Within DFT-r2SCAN, NiAsO₄ (space group I4₁md, tetragonal) is found to have a max. atomic spin moment ms of 0.994 Bohr magnetons.
Within DFT-HSE06, a neutral oxygen interstitial defect in ordered Sn₀.₁Ge₀.₃Si₀.₆ (space group Imm2, orthorhombic) (30-atom cell, from the pure elements) (remark: doubtful: it includes the strain energy of another functional's geometry) is found to have a formation enthalpy of -2.92 eV.
Within DFT-HSE06, antimony at the tin position in ScZr₃Sn₂ (space group P4̄m2, tetragonal) (1 in 8) is found to have a substitutional energy of -0.66 eV.
Within DFT-r2SCAN, PdPtAs₄(001) (space group P2₁/c, monoclinic) (9.0 Å film) is found to have an average distance from each atom to its closest neighbor of 2.441 Å, a film thickness t from the outermost nuclear positions of 7.301 Å and a separation of the closest pair of atoms of 2.430 Å.